Computed values

According to r²SCAN with HSE06 band edges, Zn incorporated on the Mg sublattice in rutile F2Mg in P42/mnm (remark: further charges may be stable) has a ZPL (e⁻ capture at q = +1) of 7.34 eV, a relaxation energy for electron capture in charge state +1 of 1.76 eV, an average phonon energy ⟨ħω⟩ for electron trapping at a defect of charge +1 of 67 meV, a lower limit of the Huang-Rhys parameter for electron capture at q = +1 of 26.4, a classical nonradiative multiphonon (NMP) barrier for electron capture in charge state +1 of 4.42 eV and a PL peak position for radiative electron capture by the +1 charge state of 5.58 eV.

According to r²SCAN with HSE06 band edges, Gd on Zr's site in ZrO2 in Pca21 has a ZPL (e⁻ capture at q = 0) of 4.77 eV, a relaxation energy for electron capture in charge state 0 of 1.07 eV, an average phonon energy ⟨ħω⟩ for electron trapping at a defect of charge 0 of 55 meV, a lower limit of the Huang-Rhys parameter for electron capture at q = 0 of 19.6, a classical nonradiative multiphonon (NMP) barrier for electron capture in charge state 0 of 3.18 eV and a PL peak position for radiative electron capture by the 0 charge state of 3.70 eV.

At the r²SCAN with HSE06 band edges level, N incorporated on the O sublattice in Ba2O6SrW in R-3 shows a ZPL (e⁻ capture at q = 0) of 2.57 eV, a relaxation energy for electron capture in charge state 0 of 1.64 eV, an average phonon energy ⟨ħω⟩ for electron trapping at a defect of charge 0 of 44 meV, a lower limit of the Huang-Rhys parameter for electron capture at q = 0 of 37.4, a classical nonradiative multiphonon (NMP) barrier for electron capture in charge state 0 of 0.13 eV and a PL peak position for radiative electron capture by the 0 charge state of 0.93 eV.

At the r²SCAN with HSE06 band edges level, Cl incorporated on the O sublattice in dolomite C2CaMgO6 in R-3 shows a ZPL (h⁺ capture at q = 0) of 4.28 eV, a relaxation energy E_rel (hole capture, initial charge 0) of 2.49 eV, a mean phonon energy ħω for hole capture at q = 0 of 76 meV, a HR factor S, lower limit (h⁺ capture, charge state 0) of 32.6, a ΔEb (classical, nonradiative hole capture, q = 0) of 0.32 eV and a peak photon energy emitted if hole capture by the 0 charge state is radiative of 1.79 eV.

According to DD-RSH-CAM, Pb incorporated on the C sublattice in 4H-CSi in P63mc (site 2b at 1/3 2/3 0.44) has a ZPL (e⁻ capture at q = +1) of 2.10 eV, a relaxation energy for electron capture in charge state +1 of 0.37 eV, an average phonon energy ⟨ħω⟩ for electron trapping at a defect of charge +1 of 82 meV, a lower limit of the Huang-Rhys parameter for electron capture at q = +1 of 4.5, a classical nonradiative multiphonon (NMP) barrier for electron capture in charge state +1 of 2.04 eV and a PL peak position for radiative electron capture by the +1 charge state of 1.73 eV.

According to r²SCAN with HSE06 band edges, Be incorporated on the Al sublattice in calcium ferrite-type Al2MgO4 in Pnma (site 4c at 0.09 0.25 0.9) (remark: further charges may be stable) has a ZPL (e⁻ capture at q = 0) of 5.28 eV, a relaxation energy for electron capture in charge state 0 of 1.77 eV, an average phonon energy ⟨ħω⟩ for electron trapping at a defect of charge 0 of 72 meV, a lower limit of the Huang-Rhys parameter for electron capture at q = 0 of 24.5, a classical nonradiative multiphonon (NMP) barrier for electron capture in charge state 0 of 1.74 eV and a PL peak position for radiative electron capture by the 0 charge state of 3.51 eV.

According to r²SCAN with HSE06 band edges, a substitutional Mg atom in diamond cubic Si in Fd-3m (remark: further charges may be stable) has a ZPL (h⁺ capture at q = -1) of 0.67 eV, a relaxation energy E_rel (hole capture, initial charge -1) of 0.11 eV, a mean phonon energy ħω for hole capture at q = -1 of 41 meV, a HR factor S, lower limit (h⁺ capture, charge state -1) of 2.6, a ΔEb (classical, nonradiative hole capture, q = -1) of 0.73 eV and a peak photon energy emitted if hole capture by the -1 charge state is radiative of 0.56 eV.

At the r²SCAN+rVV10 with HSE06 band edges level, a vacancy on the H sublattice in DyH6O6P3 in C2/m (site 8j at 0.24 0.19 0.87) (remark: By its imaginary polar vibration the perfect crystal would distort at 0 K, and these numbers are for the undistorted form) shows a ZPL (h⁺ capture at q = -1) of 3.89 eV, a relaxation energy E_rel (hole capture, initial charge -1) of 1.41 eV, a mean phonon energy ħω for hole capture at q = -1 of 84 meV, a ΔEb (classical, nonradiative hole capture, q = -1) of 1.09 eV, a peak photon energy emitted if hole capture by the -1 charge state is radiative of 2.48 eV and a full width at half maximum of the emission band at 300 K for hole capture at charge -1 of 0.84 eV.